First-principles data

We ran DFT-HSE06 on orthorhombic Mn2WSi (space group Ama2) and found that its bulk modulus is 286 GPa.
We ran rev-vdW-DF2 on trigonal HgSiPH (space group P3m1) and found that its lowest optical phonon at the zone centre (negative if imaginary) is 22.27 cm⁻¹.